Simulation summary

According to AM05, a neutral missing carbon atom (site 3 of 4) in orthorhombic ZrSi2C3 in Pmm2, orthorhombic (supercell size: 48 atoms, reference: pure elements) (remark: doubtful: it includes the strain energy of another functional's geometry) has an E_f of -0.26 eV.
At the r²SCAN+D4 level, a neutral missing cadmium atom (site 5 of 6) in rhombohedral HgCd6Te7 in R3m, rhombohedral (supercell size: 42 atoms, reference: pure elements) (remark: doubtful: it includes the strain energy of another functional's geometry) shows an E_f of 2.97 eV.
At the DFT (LDA) level, a neutral H interstitial in LiOsCl6 in C2/m (32-atom cell, from the pure elements) (remark: doubtful: it includes the strain energy of another functional's geometry) shows an E_f of -0.85 eV.
According to DFT (LDA), a neutral aluminum-on-zirconium antisite (14-fold site) in hexagonal Al2FeZr6 in P-62m, hexagonal (supercell size: 27 atoms, reference: pure elements) (remark: doubtful: it includes the strain energy of another functional's geometry) has an E_f of -0.23 eV.